Formula; Case; Theory; Remark; Log10 of the uptake rate on oxidised TiN over that on SiO2 (350 °C)
TiN(111) bearing a full monolayer of O on the next N sites, one third of them capped with H, vs. amorphous SiO₂ at 4.1 OH/nm²; initial uptake of bis(cyclopentadienyl)dihydridomolybdenum with no inhibitor, precursor gas at 10 Pa; transition-state theory on rev-vdW-DF2//r2SCAN+rVV10 (no better than guessing on published processes); "this method missed its lab check on sticking probabilities; first steps on ideal surfaces, not a film's selectivity; one patch of a glass that a learned potential made; the slab has a lower form; this approach missed its lab check on selectivity; uptake on SiO2 may be too high; uptake on oxidised TiN is rough"; -1.9